Calculated properties

According to GGA-PBE, HfVO4 (space group I-4m2) (-2% biaxial strain in the (001) plane) has an a-axis length of 3.797 angstrom, a c of 10.36 angstrom, a D_calc of 6.525 g/cm³, a ⟨d_NN⟩ of 1.959 angstrom, a minimum first-shell distance around O of 1.938 angstrom and a distance from O to its farthest first-shell neighbor of 2.199 angstrom. Experimentally, Na0.5Bi0.5TiO3 (alloy, rhombohedral perovskite, R3c) has a density of 6.01 g/cm³ (ceramic, X-ray density, powder XRD Rietveld). At the r²SCAN level, Ti2BiNaO6 (space group C2/m, no. 12) shows an a-axis length of 10.79 angstrom, a b of 5.424 angstrom, a c of 5.624 angstrom, a D_calc of 4.603 g/cm³, a ⟨d_NN⟩ of 1.940 angstrom and an interaxial angle β in the conventional cell of 111.8 deg.